Calculated properties

zinc-blende SiGe (F-43m), interstitial F next to interstitial H, an ordered alloy, charge 0 by r2SCAN (remark: such values missed their lab check; one k-point can split like atoms by about 0.3 eV) => initial-state Ge 2p binding-energy shift from the perfect crystal (mean over 3 atoms 2.4 Å from the defect's centre) -0.16 eV, initial-state Ge 2p binding-energy shift from the perfect crystal (one atom 3.3 Å from the defect's centre) 0.24 eV, initial-state Ge 2p binding-energy shift from the perfect crystal (mean over 3 atoms 4.1 Å from the defect's centre) -0.09 eV, initial-state Ge 2p binding-energy shift from the perfect crystal (mean over 3 atoms 5.7 Å from the defect's centre) -0.16 eV
diamond-cubic Ge (Fd-3m), N on Ge's site next to interstitial O, at the measured lattice, charge +1 by r2SCAN (remark: such values missed their lab check; one k-point can split like atoms by about 0.3 eV) => initial-state Ge 2p binding-energy shift from the perfect crystal (one atom 1.4 Å from the defect's centre) 0.71 eV, initial-state Ge 2p binding-energy shift from the perfect crystal (mean over 2 atoms 2.4 Å from the defect's centre) 1.11 eV, initial-state Ge 2p binding-energy shift from the perfect crystal (one atom 3.1 Å from the defect's centre) 0.11 eV, initial-state Ge 2p binding-energy shift from the perfect crystal (one atom 3.3 Å from the defect's centre) 0.87 eV, initial-state Ge 2p binding-energy shift from the perfect crystal (mean over 2 atoms 3.5 Å from the defect's centre, the lower in value of 2 sorts there) 0.23 eV, initial-state Ge 2p binding-energy shift from the perfect crystal (mean over 2 atoms 3.5 Å from the defect's centre, the higher in value of 2 sorts there) 0.31 eV
α-quartz germanium oxide, V_Ge-H_i pair, q = -1 by r2SCAN (remark: such values missed their lab check) => initial-state Ge 2p binding-energy shift from the perfect crystal (one atom 3.2 Å from the defect's centre, the higher in value of 2 sorts there) -0.19 eV, initial-state O 1s binding-energy shift from the perfect crystal (one atom 3.2 Å from the defect's centre, the 3rd highest in value of 3 sorts there) -0.98 eV, initial-state O 1s binding-energy shift from the perfect crystal (one atom 3.2 Å from the defect's centre, the 2nd highest in value of 3 sorts there) -0.59 eV, initial-state O 1s binding-energy shift from the perfect crystal (one atom 3.2 Å from the defect's centre, the highest in value of 3 sorts there) -0.49 eV, initial-state O 1s binding-energy shift from the perfect crystal (one atom 3.3 Å from the defect's centre) -0.57 eV, initial-state Ge 2p binding-energy shift from the perfect crystal (one atom 3.4 Å from the defect's centre) -1.03 eV